Q: What does DFT-r2SCAN give for CsAuF6 (space group R-3) (-3% biaxial strain in the (10-10) plane)?
A: The mean atomic volume is 17 Å³/atom.

Task: estimate the DFT-r2SCAN result for FeIrRh3 (space group Cm) (remark: not the ground state).
Answer: electronic DOS in a window of about ±0.4 eV centered on the Fermi energy 0.975 states/eV per atom, spin polarisation of the electronic states near the Fermi level 6.07 %, max. Γ phonon freq. (computed cell) 226.0 cm⁻¹, maximum atom-resolved spin moment 3.349 Bohr magnetons and ΔH_mix relative to FeIr4 (I4/m) and FeRh4 (I4/m) -8.512 meV per atom

Q: What does DFT-PBEsol give for half-Heusler TaIrGe?
A: The εs is 26.

Q: What does DFT-PBEsol give for Ca2CuB (space group R3m)?
A: The electronic DOS in a window of about ±0.2 eV centered on the Fermi energy is 0.709 states/eV per atom, the arithmetic mean of the Voigt and Reuss shear moduli is 12.54 GPa, the VRH-averaged elastic modulus E is 33.24 GPa, the elastic stiffness coefficient c11 is 69.63 GPa, the elastic stiffness coefficient c12 is 25.36 GPa and the elastic stiffness coefficient c13 is 14.20 GPa.